IrZrAs (space group P4/nmm, tetragonal) by HSE06 (remark: doubtful: it includes the strain energy of another functional's geometry) => total-energy difference E − E(ordered F-43m) 525.4 meV per atom
MnNaKH6 (space group P4/nmm, tetragonal) by HSE06+SOC (remark: doubtful: it includes the strain energy of another functional's geometry) => total-energy difference E − E(ordered F-43m) -9.369 meV per atom
IrHfSb (space group P4/nmm, tetragonal) by optPBE-vdW => total-energy difference E − E(ordered F-43m) 265.6 meV per atom
GaNiCoTa (space group P42/mmc, tetragonal) by HSE12s (remark: doubtful: it includes the strain energy of another functional's geometry) => total-energy difference E − E(ordered F-43m) -459.0 meV per atom
HgBaKSb (space group P-43m, cubic) by N12-SX (remark: doubtful: it includes the strain energy of another functional's geometry) => total-energy difference E − E(ordered F-43m) 3.736 meV per atom
RhRuZrMg (space group P-42m, tetragonal) by AM05 (remark: doubtful: it includes the strain energy of another functional's geometry) => total-energy difference E − E(ordered F-43m) 12.31 meV per atom
ZnPtHfMg (space group P-42m, tetragonal) by TM (remark: doubtful: it includes the strain energy of another functional's geometry) => total-energy difference E − E(ordered F-43m) 21.36 meV per atom
GaCoRuTa (space group P-43m, cubic) by HSE03 (remark: doubtful: it includes the strain energy of another functional's geometry) => total-energy difference E − E(ordered F-43m) -35.55 meV per atom